First-principles data

amorphous In-Ga-Zn-O (In:Ga:Zn = 1:3:6), In atom (with a share of the trapped electrons; neighbours O at 2.14, 2.20, 2.27 and 2.35 Å; nearest metal Zn at 2.58 Å; 3.4 Å from the defect) at an O vacancy holding one H (charge -1; as H on metal; the missing O was bonded to 1 In, 1 Ga and 1 Zn; nearest metals Ga at 2.1 Å, Zn at 2.3 Å, Zn at 3.1 Å, In at 3.4 Å and Zn at 3.5 Å) by LAK on r2SCAN geometries (remark: such values missed their lab check, which had only other elements; a learned potential made the glass; it may ionize in a larger cell; metals trap two of the electrons, and in HSE06 such forms are almost never as stable as charge +1) -> ¹¹⁵In NMR quadrupolar coupling parameter C_Q 237 MHz, asymmetry parameter η of the electric field gradient tensor 0.43
amorphous InGaZnO4 (cooled at 270 K/ps), In atom (bonded to 5 O at 2.06 to 2.29 Å), defect-free, quenched sample 8 by LAK on r2SCAN geometries (remark: such values missed their lab check, which had only other elements; a learned potential made the glass) -> ¹¹⁵In NMR quadrupolar coupling parameter C_Q 190 MHz
amorphous In-Ga oxide (In:Ga = 2:1), In atom (bonded to 4 O at 2.03 to 2.13 Å), defect-free, quenched sample 2 by LAK on r2SCAN geometries (remark: such values missed their lab check, which had only other elements; a learned potential made the glass) -> ¹¹⁵In NMR quadrupolar coupling parameter C_Q -197 MHz
amorphous In-Ga-Zn-O (In:Ga:Zn = 3:1:2), In atom (bonded to 6 O; 2.60 Å from the defect) at interstitial H (charge +1; as a hydroxyl; nearest metals In at 2.6 Å, In at 2.6 Å, In at 2.7 Å, Ga at 2.8 Å and Ga at 2.9 Å) by r2SCAN (remark: such values missed their lab check, which had only other elements; a learned potential made the glass) -> ¹¹⁵In NMR quadrupolar coupling parameter C_Q 216 MHz, asymmetry parameter η of the electric field gradient tensor 0.53
amorphous In-Ga-Zn-O (In:Ga:Zn = 1:3:2), In atom (bonded to 6 O; 2.43 Å from the defect) at an O vacancy (charge 0; the missing O was bonded to 1 In and 3 Ga; nearest metals Ga at 1.4 Å, Ga at 1.5 Å, Ga at 2.4 Å, In at 2.4 Å and Ga at 3.2 Å) by LAK on r2SCAN geometries (remark: such values missed their lab check, which had only other elements; a learned potential made the glass) -> ¹¹⁵In NMR quadrupolar coupling parameter C_Q -185 MHz
amorphous In-Ga-Zn oxide (In:Ga:Zn = 4:1:1), In atom (bonded to 6 O; 3.93 Å from the defect) at an O vacancy (charge +2; the missing O was bonded to 2 In and 1 Ga; nearest metals In at 2.1 Å, In at 2.2 Å, Ga at 2.2 Å, In at 3.2 Å and In at 3.9 Å) by LAK on r2SCAN geometries (remark: such values missed their lab check, which had only other elements; a learned potential made the glass) -> ¹¹⁵In NMR quadrupolar coupling parameter C_Q -283 MHz
In$_2$O$_3$ in the amorphous phase, In atom (bonded to 5 O; to 6 O without the defect; 2.65 Å from the defect) at an O vacancy holding one H (charge +1; as H on metal; the missing O was bonded to 3 In; nearest metals In at 2.3 Å, In at 2.7 Å, In at 2.8 Å, In at 2.8 Å and In at 3.6 Å) by HSE06 on r2SCAN geometries (remark: such values missed their lab check, which had only other elements; a learned potential made the glass) -> ¹¹⁵In NMR quadrupolar coupling parameter C_Q 319 MHz
amorphous In-Ga-Zn-O (In:Ga:Zn = 5:1:3), In atom (bonded to 6 O; 2.38 Å from the defect) at an O vacancy (charge +2; the missing O was bonded to 4 In; nearest metals In at 2.2 Å, In at 2.4 Å, In at 2.4 Å, In at 2.4 Å and Zn at 3.6 Å) by LAK on r2SCAN geometries (remark: such values missed their lab check, which had only other elements; a learned potential made the glass) -> ¹¹⁵In NMR quadrupolar coupling parameter C_Q 180 MHz
amorphous In-Ga-Zn-O (In:Ga:Zn = 10:1:1), In atom (bonded to 5 O; 2.98 Å from the defect) at an O vacancy (charge 0; the missing O was bonded to 3 In; nearest metals In at 1.5 Å, In at 1.9 Å, In at 2.6 Å, In at 3.0 Å and In at 3.5 Å) by LAK on r2SCAN geometries (remark: such values missed their lab check, which had only other elements; a learned potential made the glass) -> ¹¹⁵In NMR quadrupolar coupling parameter C_Q 229 MHz
amorphous In-Ga-Zn-O (In:Ga:Zn = 2:1:2), In atom (bonded to 6 O at 2.12 to 2.35 Å), defect-free, quenched sample 2 by r2SCAN (remark: such values missed their lab check, which had only other elements; a learned potential made the glass) -> ¹¹⁵In NMR quadrupolar coupling parameter C_Q 166 MHz, asymmetry parameter η of the electric field gradient tensor 0.89
amorphous In-Ga oxide (In:Ga = 1:1), In atom (bonded to 5 O at 2.08 to 2.31 Å), defect-free, quenched sample 2 by r2SCAN (remark: such values missed their lab check, which had only other elements; a learned potential made the glass) -> ¹¹⁵In NMR quadrupolar coupling parameter C_Q -159 MHz, asymmetry parameter η of the electric field gradient tensor 0.52
amorphous In-Ga-Zn oxide (In:Ga:Zn = 4:2:3), In atom (bonded to 6 O; 2.98 Å from the defect) at interstitial H (charge -1; as H on metal; nearest metals Zn at 1.6 Å, In at 2.1 Å, In at 2.9 Å, In at 3.0 Å and In at 3.1 Å) by HSE06 on r2SCAN geometries (remark: such values missed their lab check, which had only other elements; a learned potential made the glass; usually not the lowest form at this charge) -> ¹¹⁵In NMR quadrupolar coupling parameter C_Q 164 MHz
amorphous In-Ga-Zn-O (In:Ga:Zn = 3:1:1), In atom (bonded to 5 O; 2.86 Å from the defect) at an O vacancy (charge +2; the missing O was bonded to 2 In and 2 Zn; nearest metals Zn at 2.2 Å, Zn at 2.7 Å, In at 2.9 Å, Ga at 3.1 Å and Ga at 3.1 Å) by r2SCAN (remark: such values missed their lab check, which had only other elements; a learned potential made the glass) -> ¹¹⁵In NMR quadrupolar coupling parameter C_Q 179 MHz, asymmetry parameter η of the electric field gradient tensor 0.43
amorphous In-Ga-Zn oxide (In:Ga:Zn = 2:1:3), In atom (bonded to 6 O at 2.14 to 2.32 Å), defect-free, quenched sample 1 by r2SCAN with semicore states (remark: such values missed their lab check, which had only other elements; a learned potential made the glass) -> ¹¹⁵In NMR quadrupolar coupling parameter C_Q -179 MHz
amorphous In-Ga-Zn-O (In:Ga:Zn = 5:1:6), In atom (bonded to 5 O at 2.06 to 2.22 Å), defect-free, quenched sample 3 by LAK on r2SCAN geometries (remark: such values missed their lab check, which had only other elements; a learned potential made the glass) -> ¹¹⁵In NMR quadrupolar coupling parameter C_Q 116 MHz
amorphous In-Ga oxide (In:Ga = 3:1), In atom (bonded to 5 O; 3.51 Å from the defect) at interstitial H (charge -1; as H on metal; nearest metals In at 1.8 Å, In at 1.9 Å, Ga at 2.8 Å, Ga at 3.2 Å and In at 3.5 Å) by LAK on r2SCAN geometries (remark: such values missed their lab check, which had only other elements; a learned potential made the glass; usually not the lowest form at this charge) -> ¹¹⁵In NMR quadrupolar coupling parameter C_Q -290 MHz